Simulation summary

[MACE-MPA-0 (machine-learned potential)] YHO2 (space group #11): volume = 11 Å^3/atom
[PET-MAD-S 1.6 (machine-learned potential)] Nb16AgAu (space group #12): volume = 18 Å^3/atom